vacant O site in low-density amorphous InGaZnO4 (mass density 4.75 g/cm³), 168-atom sample no. 2
functional: DD-PBE0 + transition-state theory with r2SCAN prefactors
remark: a learned potential made the glass; not checked against measurements; the highest saddle's energy is only estimated
log10 of the defect's diffusivity in cm²/s (charge +2, at 100 °C): -26.6
log10 of the defect's diffusivity in cm²/s (charge +2, at 200 °C): -21.0
log10 of the defect's diffusivity in cm²/s (charge +2, at 300 °C): -17.3
log10 of the defect's diffusivity in cm²/s (charge +2, at 400 °C): -14.7

freestanding HfO2 membrane with (111) faces and 8 cation layers, derived from the centrosymmetric Pbcn polymorph, indexed on a 4.9 × 5.7 × 5.2 Å cell, bare
functional: one-shot HSE06 on r2SCAN+rVV10 orbitals and geometries
remark: not checked against measurements; the k-mesh can miss a band edge
electron affinity (from the bulk band edge, mean of both faces): 2.03 eV